DFT results

* hexagonal Mn$_3$Sb (P6$_3$/mmc): r2SCAN meta-GGA calculated band gap 0.0 eV
* orthorhombic Ba$_2$Pb$_2$Ti$_3$O$_{10}$ (Fmm2): r2SCAN meta-GGA calculated band gap 2.7 eV
* monoclinic Hf(TeO$_3$)$_2$ (P2$_1$/c): DD-RSH-CAM with spin-orbit coupling calculated band gap 6.2 eV
* CsGeCl3 (P21/c): HSE06 hybrid DFT calculated band gap 4.2 eV
* monoclinic K$_2$NaSbSeS$_3$ (Cm): DD-r²SCANH with spin-orbit coupling calculated band gap 3.9 eV
* cubic ScFeCo$_2$ (Fm$\bar{3}$m): r2SCAN meta-GGA calculated band gap 0.0 eV
* tetragonal Zr$_2$MoTe$_2$ (I4/mmm): optB86b-vdW calculated band gap 0.0 eV
* triclinic Zn$_5$Be$_4$Fe$_3$Si$_6$O$_{24}$ (P1): r²SCAN+U calculated band gap 2.5 eV